Calculated properties

Compound, Space group, Case, Method, Remark, Principal ¹¹B hyperfine coupling constant of smallest magnitude [MHz], Intermediate-magnitude principal value of the ¹¹B hyperfine tensor [MHz], ¹¹B hyperfine tensor eigenvalue of largest magnitude [MHz], Core contribution to A_iso(¹¹B) [MHz]
BN, #216, "missing N atom paired with N-site C, charge -1, spin 1/2, about Cs symmetry, nucleus: B with 4 N at 1.55 to 1.56 Å, 2.52 Å from the atom with the most spin, mean of 2 alike", HSE06 hybrid DFT, in a test radical the isotropic part was over 25% off the all-electron value, 9.59, 9.87, 13.5, -0.98